Simulation summary

According to DFT-PBEsol, monoclinic CaPt<sub>2</sub>BiSb in P2<sub>1</sub>/m, No. 11 has a computed energy gap of 0.00 eV.

At the B3LYP level, trigonal GeGaBiSe in P3m1, No. 156 (remark: doubtful: the result may owe much to the strain of another method's geometry) shows a computed energy gap of 0.94 eV.

According to rMS-RPBEl, tetragonal TaVSi<sub>4</sub> in P4/nmm, No. 129 (2:2 superlattice) has a computed energy gap of 0.00 eV.

According to r2SCAN+D3(BJ), RbCuC2 in P4/mmm has a computed energy gap of 1.98 eV.

At the DFT-PBEsol level, Ni2Al in I4/mcm shows a computed energy gap of 0.00 eV.

According to DFT-r2SCAN, orthorhombic NbWC<sub>2</sub> in Pmc2<sub>1</sub>, No. 26 (4:4 superlattice) has a computed energy gap of 0.00 eV.

At the vdW-DF2 level, trigonal MgYCuAsP in P3m1, No. 156 (1:1 superlattice) shows a computed energy gap of 0.62 eV.

According to GW (G0W0@r2SCAN), orthorhombic ordered K<sub>0.5</sub>Rb<sub>0.5</sub>BrF in Cmmm, No. 65 (1:1 superlattice) has a computed energy gap of 5.47 eV.